First-principles data

reaction WOF4(g) + H2(g) + 4/3 NH3(g) → W(s) + 2/3 N2(g) + H2O(g) + 4 HF(g) by ωB97M(2) with measured sublimation enthalpies (remark: the same calculation in ωB97M-V missed its lab check) => heat of reaction at 298 K (ΔH) 2.55 eV
reaction Mo(C6H6)2(g) + 8/3 SiH3Cl(g) → MoSi2(s) + 2 C6H6(g) + 2/3 SiCl4(g) + 4 H2(g) by ωB97M-V with measured sublimation enthalpies and rev-vdW-DF2's formation energy of the solid (remark: this method missed its lab check) => heat of reaction at 298 K (ΔH) -3.99 eV